First-principles data

[r2SCAN ΔSCF on r2SCAN+rVV10 geometries] Si(100)-(2×1), with one Cl on each dimer atom, N atom (in C6H18AlN3; bonded to 2 C and Al; one of 2 alike) of reacted Al(NMe2)3 (turned into C6H18AlClN3 (with Cl from the slab, on Si)), coverage 0.85 per nm² (remark: its lab check passed, but had no case like this; other products may be lower): BE(N 1s) relative to E_vac of the surface prior to adsorption (single-line experimental calibration) = 402.24 eV
[r2SCAN ΔSCF on r2SCAN+rVV10 geometries] bare InP(110), N atom (bonded to 2 C and Hf; one of 2 alike) of intact adsorbed HfCp(NMe2)3, coverage 0.68 per nm² (remark: its lab check passed, but had no case like this): BE(N 1s) relative to E_vac of the surface prior to adsorption (single-line experimental calibration) = 403.31 eV
[HSE06 ΔSCF on r2SCAN+rVV10 geometries] β-Si₃N₄ (0001) surface without adsorbates, surface N atom (bonded to Si, and to S of the adsorbate; 1.1 Å above the adsorbate-free surface's top heavy atom; one of 2 alike) beside reacted SF6 (split into F2S (on N) and 4 × F (on Si)), coverage 0.67 per nm² (remark: its lab check passed, but had no case like this; the surface is metastable, as it has a lower form; other products may be lower): BE(N 1s) relative to E_vac of the surface prior to adsorption (single-line experimental calibration) = 404.00 eV, ΔE_B(N 1s) relative to the substrate line = 1.34 eV
[r2SCAN ΔSCF on r2SCAN+rVV10 geometries] hydroxylated anatase TiO2(001), with 4.7 terminal OH per nm², N atom (bonded to 2 N, and to Ti of the surface) of intact adsorbed benzotriazole, coverage 0.78 per nm² (remark: its lab check passed, but had no case like this; the real surface's full reconstruction is left out): BE(N 1s) relative to E_vac of the surface prior to adsorption (single-line experimental calibration) = 406.41 eV